DFT results

When the point defect Ge<sub>N</sub> (site 3 of 5) in yttrium scandium indium nitride Y<sub>2</sub>Sc<sub>3</sub>In<sub>3</sub>N<sub>8</sub> (#12) (substitution level 1/16) is calculated with PBEsol (remark: doubtful: the moment doesn't fit the electron count, so bands are partly filled on this k-mesh), the calculated energy gap between occupied and unoccupied states is 0.000 eV. When the (100) surface plane of gold tin antimonide AuSn<sub>5</sub>Sb<sub>4</sub> (#139) (t<sub>film</sub> = 6.4 Å) is calculated with optB88-vdW (remark: doubtful: it includes the strain energy of another functional's geometry), the surface energy is 0.49 J/m2. When the point defect V<sub>O</sub>[0] (5-fold site) in calcium platinum oxide Ca<sub>2</sub>PtO<sub>4</sub> (#65) (28-atom simulation cell) is calculated with GW (G0W0@r2SCAN), the calculated maximum bandgap in the neighbourhood of the Fermi energy is 3.209 eV and the calculated energy gap between occupied and unoccupied states is 3.209 eV. When the (100) surface plane of Ge1 Sc2 Te4 (#119) (t<sub>film</sub> = 5.8 Å) is calculated with LDA, the valence band maximum below the vacuum level is 5.24 eV. Experiment gives AlAs (zinc blende, F-43m) a band gap of 2.2 eV (300 K). When wurtzite aluminium arsenide is calculated with HSE06, the calculated E<sub>g</sub> is 2.39 eV. When Ca2 N2 P2 Sn1 Zr1 (#10) is calculated with MACE-MPA-0 (machine-learned potential), the Debye temperature Θ<sub>D</sub> from the average sound velocity is 452.4 K. When a (101) film of Y<sub>5</sub>RuAg<sub>4</sub> intermetallic (film thickness ~10 Å, plane indexed on the ordered lattice, Zn replacing the outermost Ag atoms) is calculated with rev-vdW-DF2, the electronic DOS in a window of about ±0.2 eV centered on the Fermi energy is 0.885 states/eV per atom. When the point defect C<sub>i</sub>[0] in Fe<sub>3</sub>Sn<sub>7</sub> intermetallic (#229) (40-atom supercell, Sn-rich conditions) is calculated with PET-MAD-S 1.6 (machine-learned potential), the defect formation enthalpy ΔH<sub>f</sub> is 3.09 eV. When the (100) surface plane of yttrium cobalt silicide YCoSi (#129) (t<sub>film</sub> = 5.9 Å) is calculated with HSE06, the E<sub>vac</sub> − E<sub>F</sub> is 3.32 eV. We ran r2SCAN+rVV10 on a sheet of CoSb2F12 (P-1) (2 layers) and found that its EA is 6.37 eV. We ran rMS-RPBEl on As3 Se2 (#166) and found that its electronic DOS in a window of about ±0.4 eV centered on the Fermi energy is 0.412 states/eV per atom. When At4 Mg1 Sn1 (#12) is calculated with LDA, the reciprocal of the direction-averaged inverse hole effective mass is 0.449 m_e. When S2 Se8 Sn4 Zr1 (#8) is calculated with SevenNet-0+D3(BJ) (machine-learned potential), the E<sub>form</sub> is -0.62 eV/atom. When AgGaP2Se6 (C2) is calculated with r2SCAN (remark: doubtful: it includes the strain energy of another functional's geometry), the E<sub>form</sub> is -0.28 eV/atom. We ran PBEsol on Ag5Sn (C2/m) and found that its reflectance at 589 nm is 74.65 %, its index of refraction at 589 nm is 1.487, its Im(ñ) at 589 nm is 4.157 and its Im(ñ) at 193 nm is 1.470. When Au1 Ga1 Ge1 Se4 (#5) is calculated with r2SCAN+D3(BJ), the electron effective mass m* is 0.13 m_e.